Computed values

According to r²SCAN, Cd4ZnS3Se2 (R3m) has an electron band mass of 0.13 m_0.

At the DFT-LDA level, bromine (Cmce) (at 2 gigapascals) shows an electron band mass of 0.70 m_0.

According to HSE, SrHOF (P63mc) (+3% shear strain between [1-100] and [11-20]) has an electron band mass of 0.50 m_0.

According to vdW-DF, GeSnS2Se2 (Cm) (remark: doubtful) has an electron band mass of 0.35 m_0.

According to TASK, CoZnKH6 (P312) has an electron band mass of 1.25 m_0.

At the SCAN level, NiKO6I (P312) (remark: doubtful) shows an electron band mass of 3.73 m_0.

At the GGA-PBEsol level, In2Ag2S3Te (C2) (remark: doubtful: the gap is so narrow that the bands may be inverted) shows an electron band mass of 0.05 m_0.

According to LMBJ, carbon dioxide-III (Cmce) (at 2 gigapascals) has an electron band mass of 1.89 m_0.

At the r²SCAN level, Al6Sb5As (Cm) (remark: doubtful) shows an electron band mass of 0.34 m_0.

According to GGA-PBEsol, GaAlO3 (C2/c) ((001) plane strained biaxially by +1.6%) has an electron band mass of 0.32 m_0.

According to r²SCAN, zinc-blende SiSn ((111) plane strained biaxially by +1.5%) has an electron band mass of 0.13 m_0.

According to HSE06+D3(BJ), C6H4BCl3N2Se (C2/m) (at 3 gigapascals) has an electron band mass of 2.17 m_0.